## tetragonal barium dioxide, +1.6% biaxial strain in the (100) plane, other dimensions held
PBE0@PBE results
calculated band gap: 4.67 eV

## Se (space group C2/m)
optB88-vdW results
calculated band gap: 0.00 eV
expt.: Se (P3121): band gap = 1.79 eV